Computed values

Compound  Space group  System  Theory  Remark  Result
hydroxylated wurtzite ZnO(0001), with 5.6 bridging OH per nm²  -  surface O atom (bonded to H and Zn; accepting an H bond from N, accepting an H bond from O; 0.6 Å above the adsorbate-free surface's top heavy atom; one of 2 alike) beside intact adsorbed NH3, coverage 0.92 per nm²  HSE06 ΔSCF on r²SCAN+rVV10 geometries  the slab has an unscreened polarization field; the slab's own field lowers the top's lines by roughly 0.2 eV against the substrate's; a bond of the surface opens  core-level O 1s binding energy (from the vacuum level of the adsorbate-free surface, calibrated to one measured line) 533.79 eV; core-level O 1s binding-energy shift (relative to the substrate's own line) 0.68 eV
Ta(CH₃O)₃ adsorbed on Al-terminated Al₃Ta(110) precovered with 10.8 O per nm²  -  1.4 nm² cell  optB88-vdW//rev-vdW-DF2  the same calculation in rev-vdW-DF2 missed its lab check on clean surfaces; the surface itself rearranges; the layer rearranges into a lower form than its reference  formation energy (against Ta(s), CH4(g), H2O(g) and H2(g)) -2.32 eV; change in adsorption energy from the clean surface (positive if weaker) -1.60 eV
HCOOH* → HCOO* + H* on acac-precovered Ir(211) (1.6 acac/nm²)  -  1.82 nm² cell, acac: acetylacetonate  rev-vdW-DF2  this method missed its lab check on clean surfaces' barriers; the layer has a lower arrangement that the search missed; counts from the reactant's rearranged layer; the top may be too high, as its layer is in a higher form than the reactant's; the search may have missed a lower arrangement of the layer; the clean surface's cell may differ in width  energy of the transition state less that on the clean surface, both relative to the gas 0.19 eV
hydroxylated (1̄11) surface of monoclinic HfO₂ with 2.3 terminal and 2.3 bridging OH groups per nm²  -  C atom (in C8H10O2Ru; bonded to 3 H and C; one of 2 alike) of the adsorbed product of the step Ru(dmbd)(CO)3 → Ru(dmbd)(CO)2* + CO (dmbd = 2,3-dimethylbutadiene), coverage 0.76 per nm²  PBEsol ΔSCF on r²SCAN+rVV10 geometries  its lab check passed, but had no case like this; the product may have lower forms  core-level C 1s binding energy (from the vacuum level of the adsorbate-free surface, calibrated to one measured line) 289.72 eV
amorphous In-Ga mixed oxide with a molar In-to-Ga ratio of 1:5  -  O atom (of those within 4 Å) whose 1s level changes most at an O vacancy (charge +2)  r²SCAN with half a core hole  such values missed their lab check; a learned potential made the glass; some sites aren't minima in HSE06; most sites include a lasting rearrangement of the glass  onset of the O K-edge absorption (where the cross-section reaches 0.25 Mb, with 1 eV broadening, calibrated to ZnO's measured peak, mean over the 4 sites where it's bonded to 2 In and 2 Ga) 532.43 eV; onset of the O K-edge absorption (where the cross-section reaches 0.25 Mb, with 1 eV broadening, calibrated to ZnO's measured peak, mean over the 6 sites where it's bonded to 1 In and 2 Ga) 532.22 eV; centroid of the O K-edge absorption (over 528 to 548 eV, with 1 eV broadening, calibrated to ZnO's measured peak, mean over 38 sites) 539.00 eV; centroid of the O K-edge absorption (over 528 to 548 eV, with 1 eV broadening, calibrated to ZnO's measured peak, lowest of 38 sites) 538.23 eV; centroid of the O K-edge absorption (over 528 to 548 eV, with 1 eV broadening, calibrated to ZnO's measured peak, highest of 38 sites) 539.57 eV; scatter (1σ) of the centroid of the O K-edge absorption (over 38 sites) 0.29 eV
wurtzite Al₀.₆₇Sc₀.₃₃N(0001) thin-film capacitor with its top and bottom Pt(111) electrodes shorted together  -  8 cation planes thick, ordered alloy with zigzag chains of the rarer cation, fcc Pt strained to fit the film, abrupt single-domain model, with Sc in place of all the outermost cations at its top interface, polarized toward the top interface, at the interface that the polarization points away from  r²SCAN+rVV10  not checked against measurements  areal density of contacts from the film's N to the electrode's Pt 10.9 per nm²; shortest length of contacts from the film's N to the electrode's Pt 2.09 Å; mean length of contacts from the film's N to the electrode's Pt 2.11 Å; areal density of contacts from the film's Sc to the electrode's Pt 14.5 per nm²; shortest length of contacts from the film's Sc to the electrode's Pt 2.68 Å; mean length of contacts from the film's Sc to the electrode's Pt 3.33 Å
bare m-WO₃(001)  -  reaction H2S → SH* + H* (dissociative adsorption), 1.08 nm² cell  r²SCAN+rVV10  this method missed its lab check on barriers  activation barrier (from the adsorbed state) 0.95 eV; transition-state energy (relative to the separated reactants) 0.07 eV; reverse barrier 0.01 eV; overall barrier (largest rise from any state to a later one) 0.95 eV
amorphous Ga-Zn oxide (Ga:Zn = 1:1)  -  O atom (bonded to 2 Ga and 1 Zn; 3.10 Å from the defect) at interstitial H (charge +1; as a hydroxyl; nearest metals Ga at 2.4 Å, Zn at 2.6 Å, Zn at 2.9 Å, Ga at 3.2 Å and Zn at 3.2 Å)  LAK on r²SCAN geometries  such values missed their lab check; a learned potential made the glass; includes a lasting rearrangement of the glass  quadrupole coupling C_Q of ¹⁷O 5.31 MHz
O vacancy near the amorphous Y₂O₃/amorphous SiO₂ interface  -  1.3 Å into the amorphous Y2O3 from interface 1, total charge 0, reaction: among the atoms of the O vacancy + H2, a step that breaks Y-O, Y-H, Y-O and Y-H and forms Y-H, Y-O, Y-H and Y-H  r²SCAN+rVV10  one path at one site in one model; a more direct path may be much lower; an end point may not be fully relaxed; more than one step, with one saddle converged; the path dips below its end; not checked against measurements  reverse barrier 1.29 eV
SiI3 adsorbed on Ni-terminated δ-Ni2Si(100) (axes b < a < c) precovered with 13.4 Si per nm²  -  1.05 nm² cell  RPBE//rev-vdW-DF2  the same calculation in rev-vdW-DF2 missed its lab check on clean surfaces; the surface itself rearranges; an adsorbed state may be short-lived  change in adsorption energy from the clean surface (positive if weaker) 1.07 eV
Pt occupying a lattice site of Si with additional H near the interface between a film of Si₃N₄ and its Si(001) substrate  -  3.9 Å into the Si from interface 1  HSE  one site in one model  net spin moment (charge state 0) 1 μB; largest Hirshfeld spin of one atom, on Pt (charge state 0) 0.21 μB
zircon (ZrSiO₄)  -  N-vacancy pair (N_O–Vac_O), in its lowest form at each charge  r²SCAN  the spin is unsure; the pair may not be bound; not checked against measurements  relaxation volume (charge -3, Fermi level at the valence band top) 6.3 Å³; relaxation volume (charge -3, Fermi level at the conduction band bottom) -7.0 Å³; slope of the formation energy with tensile biaxial strain in the (001) plane (charge -3, Fermi level at the valence band top) -14 meV/%; slope of the formation energy with tensile strain under uniaxial stress along [100] (charge -3, Fermi level at the valence band top, minimum over orientations) -19 meV/%; slope of the formation energy with tensile strain under uniaxial stress along [100] (charge -3, Fermi level at the valence band top, maximum over orientations) 5 meV/%
rutile TiO2  P42/mnm  Ga on Ti's site next to a vacancy of O, charge 0, spin 1/2, about C1 symmetry, nucleus: O with 3 Ti at 1.86 to 2.01 Å, 2.01 Å from the atom with the most spin  PBEsol on HSE06 geometries  the defect's images may have set the spin's place; the sign means little, as η is near 1  quadrupole coupling eQVzz/h of ¹⁷O -1.07 MHz
BiSbTe₃  P2/m  Ag interstitial, an ordered alloy  r²SCAN+rVV10 with HSE06 band edges + a hydrogenic model with r²SCAN's band mass  an unsure finite-size correction; a lower state may be missing; spin-orbit coupling matters here, and is left out; less sure for a partly filled d or f shell; this method missed its lab check  transition level above valence band (+1/0) 0.60 eV; transition level below conduction band (+1/0) 0.00 eV
one Ga atom on free-standing monolayer 1H-WS2 with two neighbouring S vacancies in the upper face  -  where it lands from below  r²SCAN+rVV10  -  Bader charge of Ga 0.67 e; Hirshfeld moment of Ga 0.00 μB; net spin moment 1 μB; shortest Ga-S distance 2.63 Å; shortest Ga-W distance 3.42 Å
GaN(0001) with three Cl for every four top Ga atoms  -  recoil ejection of GaCl from the surface, kick along the outward normal to the group GaCl as a whole with ligands that it shared with its neighbours, which has 3 Ga-N, 1 Ga-Cl and 1 Cl-Ga bonds to the surface and whose Ga lies 2.12 Å below the highest atom, 1.05 nm² cell at 0 K, one trajectory after a recoil of 8.724 eV, the departing fragment being the kicked atoms with any ligands that hung on them, less any that have broken away  r²SCAN molecular dynamics  may be off, as the trajectory didn't conserve energy well  magnetic moment within the departing fragment's atomic spheres (at 201.44 fs) 0.00 μB; magnetic moment within the departing fragment's atomic spheres (at 274.42 fs) 0.00 μB; magnetic moment within the departing fragment's atomic spheres (at 395.12 fs) 0.00 μB; magnetic moment within the departing fragment's atomic spheres (at 456.87 fs) 0.00 μB
BN  F-43m  Cu on B's site, charge -2  PBEsol (partly with r²SCAN force constants) + T-matrix  not checked against measurements; the defect's scattering is probably a little low; a charged defect's resonance can depend on the cell's size; from a small supercell, whose images affect the defect strongly  lowest resonant phonon-scattering frequency (sharp or broad, from the scattering phase shifts) 6.4 THz
In-Ga-Zn oxide (amorphous, 1:1:2 metal atomic ratio)  -  O atom (bonded to 1 In, 1 Ga and 1 Zn; to 1 In, 1 Ga and 2 Zn without the defect; 3.16 Å from the defect) at interstitial H (charge -1; as H on metal; nearest metals Zn at 1.7 Å, Zn at 1.8 Å, Zn at 2.8 Å, Zn at 3.0 Å and In at 3.0 Å)  r²SCAN  such values missed their lab check; a learned potential made the glass; usually not the lowest form at this charge  quadrupole coupling C_Q of ¹⁷O 3.54 MHz; field-gradient asymmetry η 0.39
polar Pca2_1 Hf₀.₅Zr₀.₅O₂(001) slab between the (110) faces of two tungsten electrodes shorted together  -  8 cation planes thick, ordered alloy, bcc W strained to fit the film, abrupt single-domain model, polarization counted from cubic fluorite, with Hf in place of all the outermost cations at its top interface  LDA on r²SCAN+rVV10 geometries  not checked against measurements  difference between the polarities in the two interfaces' mean electron barrier (polarized up minus down) -0.01 eV; energy difference between the polarities (polarized up minus down) 0.02 J/m²
V_O+Cl near the SiO₂-on-Si₃N₄ interface  -  0.2 Å into the amorphous Si3N4 from interface 1  HSE  one site in one model; the defect moves or rebonds away from this site; not checked against measurements  passivation reaction energy (negative if exothermic) exchanging atoms with Cl2 molecules (Fermi level at mid-gap of amorphous Si3N4) -0.61 eV; passivation reaction energy (negative if exothermic) from HCl, releasing 1/2 H2 (Fermi level at mid-gap of amorphous Si3N4) 0.37 eV
Mg atom occupying an W site in amorphous W₃₆Si₁₄N₅₀  -  mean over sites  RPBE on r²SCAN geometries  not checked against measurements; a learned potential made the glass; only 1 site gave a value; sites were chosen for an easy hop of the host's atom  binding energy to a neighbouring W vacancy (positive if they attract) 0.65 eV; activation energy of the vacancy hop relative to W's own (barrier difference less binding) -0.76 eV
4H-SiC  -  C-site Cl, 4H polytype, charge +3, C3v symmetry  HSE06 at r²SCAN's lattice  -  mean distance from Cl to 4 Si neighbours (for the defect's Cl) 2.296 Å
α-cristobalite SiO₂(101) slab bearing 4.9 single silanols (≡Si-OH) per square nanometer of surface  -  band of the Si-O stretch of OH bonded to Si (mixed with the motion of the slab's own bonds; one mode per cell) at the reacting site before the step O-HfCl3* + H2Se → O-HfCl2(SeH)* + HCl (earlier: HfCl4 binds at O-H and loses Cl as HCl), 1.6 nm² cell  GGA-PBEsol  not checked against measurements  infrared intensity (per cell, field normal to the surface) 2.5 km/mol
HfB2  P6/mmm  AlB2-type structure, in tension along [0001], other stresses relaxed  r²SCAN  -  true tensile stress (at 30% tensile strain) 58.7 GPa; true tensile stress (at 32.5% tensile strain) 58.8 GPa; true tensile stress (at 35% tensile strain) 58.4 GPa; true tensile stress (at 37.5% tensile strain) 57.6 GPa; true tensile stress (at 40% tensile strain) 56.6 GPa
gaseous Pt(CO)2(NMe3)⁻  -  doublet, in loosely held pieces, anion of: dicarbonyl(trimethylamine)platinum  ωB97X-D3(BJ)  -  shortest Pt-C distance 1.889 Å; Pt-N distance 4.354 Å
In-Ga-Zn oxide (amorphous, 1:3:6 metal atomic ratio)  -  In atom (bonded to 5 O; 3.18 Å from the defect) at interstitial H (charge -1; as a hydroxyl; nearest metals Zn at 2.5 Å, Zn at 2.6 Å, In at 2.7 Å, In at 2.8 Å and In at 3.1 Å)  r²SCAN  not checked against measurements; a learned potential made the glass; metals trap two of the electrons, and in HSE06 such forms are almost never as stable as charge +1; without the cell's charged background, about 0.2 eV higher per unit of positive charge; with the core hole its sign may differ  initial-state In 1s binding-energy shift (relative to its element's mean in the defect-free film) 0.25 eV; initial-state In 1s binding-energy shift (relative to the same atom without the defect) -0.03 eV
zinc-blende BP  F-43m  interstitial Ar  HSE  the carriers may be the host's own; a lower state may be missing; this method missed its lab check  transition level above valence band (+1/0) 0.72 eV; transition level below conduction band (+1/0) 1.25 eV
Ti  P6₃/mmc  unsupported 1.16-nm-thick nanosheet with (0001) faces, made, 5 atomic layers  r²SCAN  magnetic here, unlike the bulk, perhaps spuriously; functionals differ widely on its moments  largest atomic magnetic moment 0.88 μB; lowest atomic magnetic moment (negative if opposed to the largest) -0.88 μB; net sum of the atomic magnetic moments (per 5-atom cell) 0.00 μB
Au_4 on ML 1T-SnS₂  -  lowest form found, unreacted with the surface  HSE06+D3(BJ)//r²SCAN+rVV10  the same calculation in r2SCAN+rVV10 missed its lab check  binding energy per atom against free atoms (positive if bound) 2.13 eV; energy to split into adsorbed clusters of 2 and 2 atoms 1.27 eV
GaAl₇N₈  Cm  Ga-site Pt, an ordered alloy  DD-RSH-CAM  spin-orbit coupling matters here, and is left out; less sure for a partly filled d or f shell; a charge may not be stable  transition level above valence band (+3/+2) 0.27 eV; transition level below conduction band (+3/+2) 5.71 eV
HCOO(ads) on Ru(101̄5) at a preadsorbed p-cymene coverage of 0.6 nm⁻²  -  1.69 nm² cell, cymene: p-cymene  rev-vdW-DF2  this method missed its lab check on clean surfaces; the search may have missed a lower arrangement of the layer  formation energy (against H2O(g), CH4(g) and H2(g)) 0.09 eV
reaction Rh(cod)(Cp)* → Rh(cod)* + (Cp)* on Rh(111) precovered with 7.6 O per nm²  -  1.57 nm² cell, cod: 1,5-cyclooctadiene  rev-vdW-DF2  this method missed its lab check on clean surfaces' barriers; the layer rearranges into a higher form than its reference, and a lower one may exist; the layer has a lower arrangement that the search missed; the search may have missed a lower arrangement of the layer; the path may rise further; only an estimate, as no saddle converged  activation barrier from the adsorbed reactant 0.93 eV